DFT results

* HfTiCu(100) surface (space group P4/nmm, #129), 7.6 Å thick layer: r²SCAN+D3(BJ)-ATM work function 3.48 eV
* Au3Ag2In4(11-20) surface (space group P3m1, #156), 6.7 Å thick layer: r²SCAN+D3(BJ) work function 4.31 eV
* WSTe, As(S) in a sheet, 1-in-12 replacement: PBEsol (remark: doubtful) work function 5.01 eV
* CaYPt4Sn2(11-20) surface (space group P-6m2, #187), 4.5 Å thick layer: r2SCAN work function 3.73 eV
* cobalt phosphosulphide(010) surface (space group Pmn21, #31), 13.1 Å thick layer: PBEsol work function 5.09 eV
* IrCo(10-11) surface (space group R-3m, #166), 4.5 Å thick layer: PBEsol work function 5.28 eV
* Mg3Ru (space group I4/mmm), (100) surface, 4.1 Å film: HISS work function 3.16 eV
* PtZn3(100) surface (space group Pmmn, #59), 8.7 Å thick layer: PBEsol work function 4.83 eV
* Mg3WRh4(100) surface (space group I4/mmm, #139), 6.5 Å thick layer: HSE06 work function 4.38 eV
* zirconium monosulfide(100) surface (space group P4/nmm, #129), 8.9 Å thick layer: HSE03 work function 3.15 eV
* germanous oxide, As(O) in a sheet, As doping level: 25%: LDA (remark: doubtful) work function 4.35 eV
* CsCl-type thorium monoselenide(110) surface, 10.2 Å thick layer: PBEsol work function 2.70 eV
* Ni2ZrGe2(100) surface (space group I4/mmm, #139), 3.8 Å thick layer: HSE06 work function 4.39 eV
* CaTaIr(100) surface (space group P4/nmm, #129), 8.9 Å thick layer: r2SCAN work function 3.59 eV
* Pb3Sn2SeTe4(100) surface (space group I4/mmm, #139), 6.7 Å thick layer: HSE06 (remark: doubtful) work function 4.25 eV
* Hf6In2N(0001) surface (space group P-3m1, #164), 5.1 Å thick layer: PBEsol work function 4.30 eV